DFT results

formula & case & method & remark & result \\
\hline
defect-free freestanding 1H-WSe$_{2}$ monolayer with one P atom on it & where it lands & RPBE-D3(0) on r2SCAN+rVV10 geometries & - & total spin moment M$_{s}$ 1 Bohr magnetons \\
interstitial H near the interface of Si3N4 on Si(111) & 5.8 Å into the Si from interface 1, bonded to 2 Si at charge +1, bonded to 1 Si at charge -1 & hybrid DFT (HSE06) & one site in one model & net spin polarization N↑ − N↓ in charge state -1 0.00 Bohr magnetons; shortest interatomic distance from the H atom to a bonded neighbour, Si, charge state -1 1.712 Å; IAO-based partial atomic charge on H at total charge -1 -0.25 e \\
interstitial O near the Si(001)/HfSiO$_{4}$ interface & 0.8 Å into the Si from interface 2, the lower (001) face of Si against HfSiO4, bonded to 2 Si at charge 0, bonded to 1 Hf + 1 Si at charge -2 & hybrid DFT (HSE06) & one site in one model & net spin polarization N↑ − N↓ in charge state 0 0.00 Bohr magnetons; shortest interatomic distance from the O atom to a bonded neighbour, Si, charge state 0 1.614 Å; IAO-based partial atomic charge on O at total charge 0 -0.91 e \\
substitutional As on the Ga site near the interface of HfO$_{2}$ on GaAs(110) & 1.1 Å into the GaAs from interface 2, the lower (110) face of GaAs against HfO2, at a site bonded to 3 As + 1 O & hybrid DFT (HSE06) & one site in one model; the defect moves or rebonds away from this site & net spin polarization N↑ − N↓ in charge state -4 0.00 Bohr magnetons; shortest bond length of the As atom, to As, charge state -4 2.423 Å; IAO-based partial atomic charge on As at total charge -4 -0.17 e \\
O-deficient site (V_O) with added H close to the a-ZrO$_{2}$/a-Al$_{2}$O$_{3}$ interface & 5.4 Å into the amorphous ZrO2 from interface 1 & hybrid DFT (HSE06) & one site in one model; the passivant doesn't stay bonded at the defect & net spin polarization N↑ − N↓ in charge state +2 1 Bohr magnetons; shortest interatomic distance from the H atom to a bonded neighbour, O, charge state +2 0.985 Å; IAO-based partial atomic charge on H at total charge +2 0.35 e; max. Hirshfeld spin per atom (Zr, q = +2) 0.32 Bohr magnetons \\
oxygen vacancy (V_O) close to the interface between amorphous ZrO$_{2}$ and amorphous SiO$_{2}$ & 4.1 Å into the amorphous SiO2 from interface 2, at a site bonded to 2 Si & hybrid DFT (HSE06) & one site in one model & net spin polarization N↑ − N↓ in charge state +1 1 Bohr magnetons; closest Si–Si distance across the vacancy at charge +1 4.14 Å; max. Hirshfeld spin per atom (Si, q = +1) 0.65 Bohr magnetons \\
O vacancy with 2 N in place of 2 O beside it near the interface of amorphous HfO2 on monolayer WS2 & 1.1 Å into the amorphous HfO2 from interface 1 & HSE06+D3(BJ) & one site in one model & net spin polarization N↑ − N↓ in charge state 0 0.00 Bohr magnetons \\
germanium monovacancy near the interface of GeO$_{2}$ with the (001) face of germanium & 3.5 Å into the Ge from interface 1, at a site bonded to 4 Ge & hybrid DFT (HSE06) & one site in one model & net spin polarization N↑ − N↓ in charge state -3 1 Bohr magnetons; closest Ge–Ge distance across the vacancy at charge -3 3.23 Å; max. Hirshfeld spin per atom (Ge, q = -3) 0.18 Bohr magnetons \\
O-deficient site (V_O) with added N close to the a-Al$_{2}$O$_{3}$/a-InGaZnO$_{4}$ interface & 6.6 Å into the amorphous InGaZnO4 from interface 2 & hybrid DFT (HSE06) & one site in one model; its depth differs with its charge & net spin polarization N↑ − N↓ in charge state +1 0.00 Bohr magnetons; shortest interatomic distance from the N atom to a bonded neighbour, O, charge state +1 1.477 Å; IAO-based partial atomic charge on N at total charge +1 -0.74 e \\
N-vacancy defect near the interface between HfO$_{2}$ and GaN(0001) & 4.1 Å into the GaN from interface 1, the Ga face, (0001), of GaN against HfO2, at a site bonded to 4 Ga & hybrid DFT (HSE06) & one site in one model & net spin polarization N↑ − N↓ in charge state +1 0.00 Bohr magnetons; closest Ga–Ga distance across the vacancy at charge +1 3.17 Å \\
Mg-for-Ga substitution at a Ga dangling bond with three N back-bonds near the interface of Si$_{3}$N$_{4}$ on polar GaN surfaces & 0.6 Å into the GaN from interface 1, the Ga face, (0001), of GaN against Si3N4 & hybrid DFT (HSE06) & one site in one model & net spin polarization N↑ − N↓ in charge state 0 0.00 Bohr magnetons; shortest interatomic distance from the Mg atom to a bonded neighbour, N, charge state 0 1.988 Å; IAO-based partial atomic charge on Mg at total charge 0 1.62 e \\
Si on Ga's site with added H near the interface of Al2O3 on Al0.25Ga0.75N(0001) & 3.4 Å into the Al0.25Ga0.75N from interface 1, the Ga face, (0001), of Al0.25Ga0.75N against Al2O3 & hybrid DFT (HSE06) & one site in one model; the passivant doesn't stay bonded at the defect & net spin polarization N↑ − N↓ in charge state +1 1 Bohr magnetons; max. Hirshfeld spin per atom (Ga, q = +1) 0.35 Bohr magnetons \\
Zn on Si's site near the interface of amorphous SiO2 on amorphous InGaZnO4 (model 2) & 1.6 Å into the amorphous SiO2 from interface 2, at a site bonded to 4 O & hybrid DFT (HSE06) & one site in one model & net spin polarization N↑ − N↓ in charge state -1 1 Bohr magnetons; shortest interatomic distance from the Zn atom to a bonded neighbour, O, charge state -1 1.827 Å; IAO-based partial atomic charge on Zn at total charge -1 1.55 e; max. Hirshfeld spin per atom (O, q = -1) 0.81 Bohr magnetons \\
V_N+O near the SiO$_{2}$-on-Si$_{3}$N$_{4}$ interface & 0.7 Å into the amorphous Si3N4 from interface 1 & hybrid DFT (HSE06) & one site in one model & net spin polarization N↑ − N↓ in charge state 0 1 Bohr magnetons; shortest interatomic distance from the O atom to a bonded neighbour, Si, charge state 0 1.626 Å; IAO-based partial atomic charge on O at total charge 0 -0.91 e; max. Hirshfeld spin per atom (Si, q = 0) 0.67 Bohr magnetons \\
regular Si-Si bond with added S near the interface of SiO$_{2}$ on Si$_{0.75}$Ge$_{0.25}$(001) strained to Si & 1.6 Å into the Si0.75Ge0.25 from interface 1 & hybrid DFT (HSE06) & one site in one model & net spin polarization N↑ − N↓ in charge state 0 0.00 Bohr magnetons; shortest interatomic distance from the S atom to a bonded neighbour, Si, charge state 0 2.119 Å; IAO-based partial atomic charge on S at total charge 0 -0.44 e \\
near-interfacial O vacancy in the HfO$_{2}$/InP(001) heterostructure (In-terminated substrate) & 2.1 Å into the amorphous HfO2 from interface 1, the upper cation-terminated (001) face of InP against HfO2, at a site bonded to 3 Hf & hybrid DFT (HSE06) & one site in one model & net spin polarization N↑ − N↓ in charge state +1 1 Bohr magnetons; closest Hf–Hf distance across the vacancy at charge +1 3.52 Å; max. Hirshfeld spin per atom (In, q = +1) 0.28 Bohr magnetons \\
interstitial H near the Ge(001)/HfO$_{2}$ interface & 1.2 Å into the Ge from interface 2, the lower (001) face of Ge against HfO2, bonded to 1 O at charge +1, bonded to 1 O at charge -1 & hybrid DFT (HSE06) & one site in one model; its depth differs with its charge & net spin polarization N↑ − N↓ in charge state +1 0.00 Bohr magnetons; shortest interatomic distance from the H atom to a bonded neighbour, O, charge state +1 0.975 Å; IAO-based partial atomic charge on H at total charge +1 0.42 e \\
a Si dangling bond (backed by three O) with Sb in place of the Si near the interface of SiO2 on Si0.5Ge0.5(001) strained to Si & 3.2 Å into the amorphous SiO2 from interface 2 & hybrid DFT (HSE06) & one site in one model & net spin polarization N↑ − N↓ in charge state 0 0.00 Bohr magnetons; shortest interatomic distance from the Sb atom to a bonded neighbour, O, charge state 0 1.928 Å; IAO-based partial atomic charge on Sb at total charge 0 1.58 e \\
O interstitial defect near the Al$_{2}$SiO$_{5}$–GaN(0001) interface & 1.3 Å into the GaN from interface 2, the N face, (000-1), of GaN against Al2SiO5, bonded to 4 Ga at charge +2, bonded to 3 Ga at charge -2 & hybrid DFT (HSE06) & one site in one model; the defect moves or rebonds away from this site; its depth differs with its charge & net spin polarization N↑ − N↓ in charge state +2 2 Bohr magnetons; shortest interatomic distance from the O atom to a bonded neighbour, Ga, charge state +2 2.019 Å; IAO-based partial atomic charge on O at total charge +2 -0.70 e; max. Hirshfeld spin per atom (N, q = +2) 0.95 Bohr magnetons \\
isolated O$_{2}$ molecule on free-standing graphene with a di-vacancy rimmed by 4 substitutional N atoms & at the transition state for passing through & HSE06-D3(BJ) on r2SCAN+rVV10 geometries & the gas bonds to the opening on its way, and may stay there; the molecule splits and forms again on the way; the molecule can also react with the sheet & total spin moment M$_{s}$ 2 Bohr magnetons \\
Sb incorporated in place of trivalent C (bonded to three Si) near the interface between SiO$_{2}$ and basal-plane 4H-SiC & 1.0 Å into the 4H-SiC from interface 2, the C face, (000-1), of 4H-SiC against SiO2 & hybrid DFT (HSE06) & one site in one model; its depth differs with its charge & net spin polarization N↑ − N↓ in charge state +2 0.00 Bohr magnetons; shortest interatomic distance from the Sb atom to a bonded neighbour, Si, charge state +2 2.517 Å; IAO-based partial atomic charge on Sb at total charge +2 0.47 e \\
single Si atom on free-standing 1H-MoS$_{2}$ (monolayer), two S vacancies, one per face, at the shortest possible distance & at the transition state for passing through & rev-vdW-DF2 on r2SCAN+rVV10 geometries & bonds of the sheet break open & total spin moment M$_{s}$ 4 Bohr magnetons \\
V_O near the SiO$_{2}$/Ge(001) interface & 2.8 Å into the amorphous SiO2 from interface 2, at a site bonded to 2 Si & hybrid DFT (HSE06) & one site in one model & net spin polarization N↑ − N↓ in charge state 0 0.00 Bohr magnetons; closest Si–Si distance across the vacancy at charge 0 2.36 Å \\
near-interface V_O–N defect in the o-Hf$_{0.5}$Zr$_{0.5}$O$_{2}$(100)/a-Al$_{2}$O$_{3}$ stack & 0.0 Å into the amorphous Al2O3 from interface 1 & hybrid DFT (HSE06) & one site in one model; its depth differs with its charge & net spin polarization N↑ − N↓ in charge state +5 0.00 Bohr magnetons; shortest interatomic distance from the N atom to a bonded neighbour, O, charge state +5 1.210 Å; IAO-based partial atomic charge on N at total charge +5 0.34 e \\